DFT results

DFT-r2SCAN run on alpha-zirconium finished: density of states within about 0.2 eV of the Fermi level = 0.836 states/eV per atom
PW91 run on CoPdPt₂Ge₂Si₂ (space group I4mm, No. 107), (001)-plane biaxial strain: +0.5% finished: density of states within about 0.2 eV of the Fermi level = 0.213 states/eV per atom
DFT-PBEsol run on MoNi3 (space group Pmmn) finished: density of states within about 0.2 eV of the Fermi level = 0.780 states/eV per atom
revPBE run on AuCo₃Sn₄ intermetallic (space group C2/m, No. 12) finished: density of states within about 0.2 eV of the Fermi level = 0.605 states/eV per atom
DFT-r2SCAN run on vanadium antimonide V₃Sb₂ (space group R3̄m, No. 166), (0001)-plane biaxial strain: +1% finished: density of states within about 0.2 eV of the Fermi level = 0.816 states/eV per atom, energy relative to the unstrained cell = 3.104 meV/atom, mean in-plane stress, positive in tension = 2.728 GPa
DFT (LDA) run on SnSTe (space group P2₁/m, No. 11), (010)-plane biaxial strain: +2% finished: density of states within about 0.2 eV of the Fermi level = 0.257 states/eV per atom
DFT-PBE run on VCr intermetallic (space group Pm3̄m, No. 221) finished: density of states within about 0.2 eV of the Fermi level = 0.925 states/eV per atom, mean Fermi velocity = 4.596 10⁵ m/s
DFT (LDA) run on cobalt bismuth telluride CoBiTe (space group P2/m, No. 10) finished: density of states within about 0.2 eV of the Fermi level = 0.559 states/eV per atom